| Crystal | Symmetry | Method | Remark | Result |
|---|---|---|---|---|
| MgCdSe2 (magnesium cadmium selenide) | P-4m2, No. 115 | r²SCAN and r²SCAN+rVV10 | signs depend on the cell's orientation | r51 (electronic contribution) 1.80 pm/V; r13 (electronic contribution) 1.78 pm/V |
| LiC3O3N3H3Cl | R3m | r²SCAN and r²SCAN+rVV10 | signs depend on the cell's orientation | r33 (electronic contribution) -0.16 pm/V; r51 (electronic contribution) -0.26 pm/V; r22 (electronic contribution) -0.75 pm/V; r13 (electronic contribution) -0.18 pm/V |
| SrLaGaO4 (strontium lanthanum gallium oxide) | I4mm, No. 107 | r2SCAN | signs depend on the cell's orientation | r33 (electronic contribution) -0.40 pm/V; r51 (electronic contribution) 0.42 pm/V; r13 (electronic contribution) 0.44 pm/V |
| BaYMgNbO6 | P1, No. 1 | r2SCAN | signs depend on the cell's orientation | r33 (electronic contribution) -0.18 pm/V; r21 (electronic contribution) 0.76 pm/V; r62 (electronic contribution) 0.74 pm/V; r22 (electronic contribution) 0.44 pm/V; r43 (electronic contribution) -0.41 pm/V; r51 (electronic contribution) 0.29 pm/V |